H-terminated diamond(111) covered by ScB12 was studied in r2SCAN with HSE06 band edges (remark: this method failed its lab check), where its n-type Schottky barrier equals 4.81 eV and its p-type Schottky barrier equals 0.49 eV.

Within r2SCAN+rVV10, the SiC(110) [F-43m]/Mg2V2O7(001) interface is found to have a work of separation of 2.47 J/m2, a shortest nearest-neighbor distance across the interface of 1.67 Å and an interfacial dipole shift of 0.84 eV.